Calculated properties

Zr4LiC2Bi (P-6m2)
functional: r2SCAN
DOS near E_F (about ±0.2 eV): 0.543 states/eV per atom

MoCo (R-3m)
functional: N12
remark: not the ground state
DOS near E_F (about ±0.2 eV): 1.243 states/eV per atom
average band velocity magnitude at E_F: 4.210 10⁵ m/s
spin polarization near the Fermi level: -3.61 %
largest atomic spin magnetic moment: 0.312 μB

MgTaPd2 (Cmmm), on the lattice of MgZrPd2
functional: PBEsol
DOS near E_F (about ±0.2 eV): 0.690 states/eV per atom

SrTaO2 (C2/m)
functional: r2SCAN
DOS near E_F (about ±0.2 eV): 0.512 states/eV per atom
average band velocity magnitude at E_F: 3.975 10⁵ m/s

HgSnBi2 (Fm-3m), P = 4.5 GPa
functional: rev-vdW-DF2
remark: doubtful
DOS near E_F (about ±0.2 eV): 0.632 states/eV per atom
average band velocity magnitude at E_F: 8.692 10⁵ m/s

HfMoS3Te (P3m1), fixed HfZrS3Te cell
functional: rev-vdW-DF2
remark: doubtful: the average over energy may be far from the value at the Fermi level itself, and can even change the other way
DOS near E_F (about ±0.2 eV): 0.556 states/eV per atom

Sn3ZrO (Pm-3m)
functional: rMS-RPBEl
DOS near E_F (about ±0.2 eV): 0.449 states/eV per atom

CaCoNi2Ga4 (R-3m), ε_biax = -0.75% in the (10-10) plane
functional: r2SCAN
remark: doubtful: the average over energy may be far from the value at the Fermi level itself, and can even change the other way
DOS near E_F (about ±0.2 eV): 0.500 states/eV per atom

CdAg3 (P63/mmc), ε_biax = -0.75% in the (0001) plane
functional: vdW-DF
DOS near E_F (about ±0.2 eV): 0.240 states/eV per atom

Zr5In2Pb (I4/mmm)
functional: r2SCAN
DOS near E_F (about ±0.2 eV): 0.814 states/eV per atom

Mn2FeSn (P4/mmm)
functional: PBEsol+SOC
DOS near E_F (about ±0.2 eV): 0.816 states/eV per atom
largest atomic spin magnetic moment: 2.180 μB
magnitude of the largest atomic orbital magnetic moment: 0.054 μB

Cr3Ge (Fm-3m)
functional: r2SCAN
DOS near E_F (about ±0.2 eV): 0.627 states/eV per atom
average band velocity magnitude at E_F: 2.397 10⁵ m/s
spin polarization near the Fermi level: -97.56 %
largest atomic spin magnetic moment: 2.851 μB
orbital contribution to the magnetic moment of the most magnetic element: -0.003 μB